am-InGaZnO4, O atom (neighbours Zn at 2.03 Å (which has 5 O), Zn at 2.09 Å (4 O), In at 2.15 Å (5 O), In at 2.27 Å (5 O); 2.82 Å from the defect) at an O vacancy (charge +1; the missing O was bonded to 3 In and 1 Ga; nearest metals In at 2.1 Å, In at 2.3 Å, Ga at 2.3 Å, In at 2.5 Å and Ga at 3.4 Å) by DFT (r2SCAN) (remark: a learned potential made the glass; it may ionize in a larger cell; this form is never the stable one in HSE06) -> s-orbital spin population in the atom's PAW sphere 0.006 electrons, p-orbital spin population in the atom's PAW sphere 0.033 electrons
hydroxylated (-111)-oriented monoclinic HfO2 surface with 2.3 × 10¹⁴ terminal and 2.3 × 10¹⁴ bridging OH per cm², band of the Hf-O stretch of OH bonded to Hf (mixed with the torsion of OH bonded to Hf; one mode per cell) at the reacting site before the step O-H* + SiMe3(NMe2) → O-SiMe3* + HNMe2, 1.3 nm² cell by DFT (PBEsol) (remark: not checked against measurements; rough, from few k-points) -> infrared band strength per cell, summed over the two in-plane axes 26 km/mol
bixbyite diindium trioxide, vanadium dopant on an indium site, on the In site with 6 O neighbours at a mean 2.19 Å, net spin 0 μB at charge +2 and 1 μB at charge +1 by DD-r2SCAN (remark: the host also self-traps holes; such values missed their lab check) -> vertical luminescence energy for valence-band hole capture, initial defect charge +1 0.75 eV, vertical absorption energy for exciting a valence band electron to the defect at charge +2 3.03 eV
neon–arsenic neutral-atom pair in isolation, lowest electronic state found, head-on collision, by centre-of-mass energy by scalar-relativistic MP2 (remark: not checked against measurements) -> r_min(E = 1 eV) 2.211 Å, r_min(E = 3 eV) 1.850 Å, r_min(E = 10 eV) 1.389 Å, r_min(E = 30 eV) 1.116 Å, r_min(E = 100 eV) 0.868 Å, r_min(E = 300 eV) 0.654 Å
dissociation of gaseous MoCl5(NCO)⁻ into MoCl5 and NCO⁻ by ωB97M-V//ωB97X-D3(BJ) (remark: not checked against measurements; far from the other functionals) -> dissociation energy at 0 K 2.87 eV
dissociation of adsorbed MoO2F2 into adsorbed MoO2F and F on Mo(321) by harmonic transition-state theory on optB88-vdW//rev-vdW-DF2 (remark: the same calculation in rev-vdW-DF2 missed its lab check on barriers; it probably has a faster way to split) -> 200 °C forward rate constant, log10(k/s⁻¹) 9.5, 300 °C forward rate constant, log10(k/s⁻¹) 10.1, 400 °C forward rate constant, log10(k/s⁻¹) 10.5, lg(k_rev/s⁻¹) at 300 °C, site-normalised, unit coverages 3.7, log10 of the reactive sticking coefficient at 300 °C 0.0
clean GaAs(001) beta2(2x4), reaction PH3(g) → PH2* + H* (dissociative adsorption; PH2 goes to the Ga atom and H to the As atom) at a threefold atom at the trench's edge and the dimer atom that it bears (bare Ga and bare As), 2.55 nm² cell by r2SCAN+rVV10 (remark: not checked against measurements) -> precursor-state adsorption energy before reaction (negative = bound) -0.83 eV, ΔE_rxn from the separated reactants to the product -0.77 eV
bare Cu(111), inhibitor layer of bis(dimethylamino)dimethylsilane (bound by SiMe2(NMe2)2 → SiC6H17N2* + ½ H2), 1.48 nm² cell by r2SCAN+rVV10 (remark: this method missed its lab check on layers' densities and losses; this layer may not form) -> mean reaction energy of the molecules added between 0 and 0.7 per nm² -0.42 eV, mean reaction energy of the molecules added between 0.7 and 1.3 per nm² -0.01 eV
polar o-HfO2 with 9.38% of the cations replaced by Zn and 4.69% of the O sites left vacant as compensation, stress-free, one quasi-random Hf29Zn3O61 cell, single domain, axis 1 the long one and 3 along the polarization as counted from fluorite by hybrid DFT (HSE06) (remark: not checked against measurements) -> piezoelectric tensor component e33 -0.79 C/m², piezoelectric tensor component e31 -0.51 C/m², piezoelectric tensor component e32 -0.88 C/m², piezoelectric tensor component e15 0.08 C/m², piezoelectric tensor component e24 0.73 C/m²
amorphous SiO2 with 4.1 OH/nm², reaction O-H* + HfCp(OMe)3 → O-Hf(C5H5)(OMe)2* + MeOH (HfCp(OMe)3 = (cyclopentadienyl)trimethoxohafnium) at a full inhibitor layer of bis(dimethylamino)dimethylsilane (bound by SiMe2(NMe2)2 + H* → SiC4H12N* + C2H7N; 2.1 per nm²), 1.45 nm² cell, gas at 10 Pa by transition-state theory on r2SCAN+rVV10 (remark: not checked against measurements; one patch of a glass that a learned potential made; the slab has a lower form; with estimated vibrations) -> log10 of the site-normalised net rate (s⁻¹) at 150 °C, parallel reactions not considered -4.8, log10 of the site-normalised net rate (s⁻¹) at 250 °C, parallel reactions not considered -5.0, log10 of the site-normalised net rate (s⁻¹) at 350 °C, parallel reactions not considered -5.2
diamond cubic elemental silicon (space group Fd-3m, cubic), cadmium on a lattice site (Cd_Si), in its lowest form at each charge by DD-r2SCAN (remark: the spin is unsure) -> Ω_rel for q = +1 with E_F at the valence-band maximum 11.0 Å^3, trace of the relaxation volume tensor for q = +1, E_F at the CBM 8.3 Å^3, gradient of formation energy against tensile biaxial strain, (001) plane, charge +1, p-type limit (E_F at VBM) -86 meV/%, rate of change of formation energy with axial tensile strain, stress applied along [110] only, charge +1, electron chemical potential at the valence band maximum -40 meV/%
clean Si-Co-Si trilayer-terminated CoSi2(111), surface Co atom (bonded to 6 Si, and to C of the adsorbate; 0.5 Å below the adsorbate-free surface's top heavy atom) beside reacted CF2 (split into CF (on Co and Si) and F (on Si)), coverage 0.91 per nm² by r2SCAN+rVV10 (remark: other products may be lower) -> length of the shortest cobalt–silicon bond 2.29 Å, maximum bond distance r_max(Co–Si) 2.36 Å, cobalt–carbon bond distance to the adsorbate 1.96 Å